Computed values

r²SCAN+rVV10 predicts that a surface Zr atom (bonded to 6 O, and to N of the adsorbate; 1.8 Å below the adsorbate-free surface's top heavy atom) beside intact adsorbed aniline on hydroxylated monoclinic ZrO2(-111), with 4.5 bridging OH per nm² (coverage 0.75 per nm²) (remark: a bond of the surface opens) has a smallest bond length d(Zr–O) of 2.08 Å, a longest Zr–O bond length of 2.22 Å and a zirconium–nitrogen bond distance to the adsorbate of 2.44 Å.